With PBEsol with a finer k-mesh on r2SCAN+rVV10 geometries, we obtain for a short-circuited Ir(111)/Hf₀.₅Zr₀.₅O₂(111)/Ir(111) capacitor with the film in the ferroelectric Pca2_1 phase (6 cation planes thick, ordered alloy, fcc Ir strained to fit the film, abrupt single-domain model, polarization counted from cubic fluorite, with 1 O removed for each outermost cation at its top interface, polarized toward the top interface) (remark: not checked against measurements; includes any change in the interface's reconstruction) an energy change from the stoichiometric interface (relative to O2 at 0 K, uncorrected) of 3.51 eV per O removed. Calculations on a shorted capacitor of polar (Pca21) ZrO2 (111) between Ru(0001) electrodes (6 cation planes thick, hcp Ru strained to fit the film, abrupt single-domain model, polarization counted from cubic fluorite, with 1 O removed for each outermost cation at its top interface, polarized away from the top interface) with PBEsol with a finer k-mesh on r2SCAN+rVV10 geometries (remark: not checked against measurements; includes any change in the interface's reconstruction) yield an energy change from the stoichiometric interface (relative to O2 at 0 K, uncorrected) of 3.80 eV per O removed. Calculations on a shorted metal-ferroelectric-metal structure of Pca2_1 HfO₂(001) with W(110) as top and bottom electrodes (8 cation planes thick, bcc W strained to fit the film, abrupt single-domain model, polarization counted from cubic fluorite, with 1 O removed for each outermost cation at its top interface, polarized toward the top interface) with PBEsol on r2SCAN+rVV10 geometries (remark: not checked against measurements; includes any change in the interface's reconstruction) yield an energy change from the stoichiometric interface (relative to O2 at 0 K, uncorrected) of 4.63 eV per O removed. Calculations on a short-circuited Pt(111)/Hf₀.₅Zr₀.₅O₂(111)/Pt(111) capacitor with the film in the ferroelectric Pca2_1 phase (6 cation planes thick, ordered alloy, fcc Pt strained to fit the film, abrupt single-domain model, polarization counted from cubic fluorite, with 1/2 O removed for each outermost cation at its top interface, polarized toward the top interface) with PBEsol with a finer k-mesh on r2SCAN+rVV10 geometries (remark: not checked against measurements; an electrode reconstructed; an electrode reconstructed in the reference capacitor; includes any change in the interface's reconstruction) yield an energy change from the stoichiometric interface (relative to O2 at 0 K, uncorrected) of 2.36 eV per O removed.